DFT results

At the PBE0-D3(BJ) level, the gas-phase reaction PtCp2 + H2O → PtCp(OH) + CpH (remark: not checked against measurements) shows a reaction enthalpy at 298 K of 115.1 kJ/mol and a reaction entropy at 298 K and 1 bar of 28 J/(mol K).